Calculated properties

- Si(100)-(2×1), with one H on each dimer atom, band of the bend of CH bonded to two C and Hf (the 5th highest in wavenumber of 6 such; 2 modes per cell) at the reacting site after the step Si-H* + HfCp(NMe2)3 → Si-Hf(C5H5)(NMe2)2* + HNMe2, 1.2 nm² cell: r2SCAN+rVV10 (remark: not checked against measurements; this method's intensities are noisy on Si and Ge, and weak ones by twofold or more; the product may have lower forms) infrared intensity (per cell, field normal to the surface) 0.4 km/mol